DFT results

| Compound | Symmetry | Theory | Shear modulus of elasticity [GPa] | Young's modulus E [GPa] |
|---|---|---|---|---|
| AgF6NaPb2 | R3 | r2SCAN+rVV10 | 11 | 31 |
| BaO6TeTi | P312 | r2SCAN | 41 | 108 |
| CaPtF6 (calcium hexafluoroplatinate) | R-3 | PBE | 14 | 30 |
| HgSiSr | P63/mmc | r2SCAN+rVV10 | 37 | 90 |